{"formula": "H_O in low-density a-InGaZnO4 (4.75 g/cm³)", "case": "charge +1, with H bonded to In at 1.75 Å, and 2.96 Å from the nearest O", "xc": "DFT-r2SCAN", "remark": "a learned potential made the glass; this method's wavenumbers just missed their lab check", "highest harmonic wavenumber of H [cm⁻¹]": 1599, "Bader charge of H [e]": -0.36}